## TiI4* + AlCl2* ⟶ AlCl2I* + TiI3* step at the Al-terminated γ-TiAl (110) slab
harmonic transition-state theory on r²SCAN+rVV10//rev-vdW-DF2 results
remark: the same calculation in rev-vdW-DF2 missed its lab check on barriers; the energy of spin polarization is rev-vdW-DF2's; DFT didn't follow the whole path; the slab's lower magnetic state isn't used
log10 of the backward rate constant in s⁻¹ (300 °C, per site at unit coverages): -2.2

## AlH(N(CH3)2)(ads) → AlH(ads) + N(CH3)2(ads) on IrAl(110) (Al/Ir-terminated)
harmonic transition-state theory on rev-vdW-DF2 results
remark: this method missed its lab check on barriers; the barrier may be far too high, as the path may not begin at the reactant's lowest pose
log10 of the backward rate constant in s⁻¹ (300 °C, per site at unit coverages): 10.0

## the reaction RuH(PF3)4* → RuH(PF3)3* + PF3* on Al-terminated RuAl(100)
harmonic transition-state theory on rev-vdW-DF2 results
remark: this method missed its lab check on barriers; an adsorbate has partly split
log10 of the backward rate constant in s⁻¹ (300 °C, per site at unit coverages): -15.0

## the reaction SiF2I2* → SiF2I* + I* on Si-terminated tetragonal MoSi2(112)
harmonic transition-state theory on RPBE//rev-vdW-DF2 results
log10 of the backward rate constant in s⁻¹ (300 °C, per site at unit coverages): -3.9
log10 of the reaction probability per collision from the gas (300 °C): -10.3